First-principles data

- hexagonal Ba2AgO2Cl (space group P6_3/mmc, no. 194): HSE calculated Eg (direct) 4.10 eV
- monoclinic PtIBr (space group Pc, no. 7): r2SCAN+rVV10 calculated Eg (direct) 1.04 eV, calculated fundamental gap including spin–orbit effects 0.63 eV
- double perovskite Na2LiAlH6: HSE calculated Eg (direct) 3.90 eV
- orthorhombic MgS2 (magnesium sulfide) (space group Pnnm, no. 58): HSEsol calculated Eg (direct) 2.99 eV, ρ_calc 2.58 g cm⁻³